DFT results

amorphous indium gallium zinc oxide with an atomic ratio of In:Ga:Zn = 1:3:6, Zn atom (bonded to 4 O; 3.68 Å from the defect) at an O vacancy holding one H (charge -1; as H on metal; the missing O was bonded to 1 Ga and 3 Zn; nearest metals Ga at 1.8 Å, Zn at 1.9 Å, Zn at 2.2 Å, Zn at 2.6 Å and Zn at 3.3 Å) | r²SCAN (remark: such values missed their lab check; a learned potential made the glass; metals trap two of the electrons, and in HSE06 such forms are almost never as stable as charge +1; the sign means little, as η is near 1) | nuclear quadrupole coupling constant C_Q of ⁶⁷Zn: -18.3 MHz | asymmetry parameter η of the electric field gradient tensor: 0.92
gaseous Se(SiH3)2⁺, doublet, cation of: bis(silyl)selenium | ωB97X-D3(BJ) | zero-point energy: 1.398 eV